First-principles data

We ran DFT-LDA on BaCaCoWO6 in F-43m (remark: doubtful: it includes the strain energy of another functional's geometry) and found that its energy of mixing from Ba2CoWO6 and Ca2CoWO6 in the Fm-3m structure is 16.63 meV/atom.